DFT results

Task: estimate the optB88-vdW result for Na<sub>2</sub>YSbO<sub>4</sub> [P2/m].
Answer: hole effective mass (harmonic mean over directions) 0.975 m_0

Q: What does DFT-r2SCAN give for RbCuSe [P63/mmc]?
A: The hole effective mass (harmonic mean over directions) is 0.211 m_0 and the median of the energy distribution of optical transitions is 4.382 eV.

Task: estimate the DFT-PBEsol result for NaCu2VTe4 [P-42m] (remark: doubtful).
Answer: hole effective mass (harmonic mean over directions) 0.469 m_0

Q: What does DFT-PBEsol give for CaInSbSe [R3m] (remark: doubtful)?
A: The hole effective mass (harmonic mean over directions) is 0.169 m_0.

Task: estimate the r²SCAN+D3(BJ) result for C<sub>2</sub>H<sub>6</sub>Hg [P2<sub>1</sub>/c] (pressure: 2 GPa).
Answer: hole effective mass (harmonic mean over directions) 1.593 m_0

Q: What does GLLB-SC give for Se<sub>2</sub>S [P2<sub>1</sub>] ((001) biaxial strain, ε = -2.4%)?
A: The hole effective mass (harmonic mean over directions) is 1.246 m_0.

Q: What does DFT-r2SCAN give for B<sub>6</sub>PAs<sub>3</sub>Sb<sub>2</sub> [P3m1]?
A: The hole effective mass (harmonic mean over directions) is 0.278 m_0, the Voigt–Reuss–Hill shear modulus is 117.7 GPa, the isotropic Young's modulus in the Voigt–Reuss–Hill (VRH) scheme is 270.7 GPa, the elastic constant C<sub>11</sub> is 292.9 GPa and the elastic constant C<sub>12</sub> is 50.07 GPa.

Q: What does AM05 give for KZn2I5 [C2]?
A: The hole effective mass (harmonic mean over directions) is 1.033 m_0.

Q: What does BEEF-vdW give for NaSrGeNbO<sub>6</sub> [F-43m] (remark: doubtful)?
A: The hole effective mass (harmonic mean over directions) is 1.439 m_0.

Task: estimate the DFT-PBEsol result for ordered Hg<sub>0.2</sub>Zn<sub>0.8</sub>Te [R3m].
Answer: hole effective mass (harmonic mean over directions) 0.149 m_0

Q: What does DFT-PBEsol give for Rb2SiH5F [I4mm]?
A: The hole effective mass (harmonic mean over directions) is 1.371 m_0.

Q: What does DFT-PBEsol give for La<sub>2</sub>Sn<sub>2</sub>O<sub>7</sub> pyrochlore (-3% [001] uniaxial strain, lateral dimensions fixed)?
A: The hole effective mass (harmonic mean over directions) is 0.979 m_0, the strain energy is 10.87 meV atom⁻¹ and the stress along the uniaxial loading direction (positive for tension) is -8.468 GPa.